Computed values

At the RPBE level, Sb diffusion along the (10-12)[1-210] symmetric tilt grain boundary in hcp Ru (remark: the same calculation in r2SCAN missed its lab check) shows a segregation energy from its most stable site in bulk Ru (negative if bound) of -0.38 eV.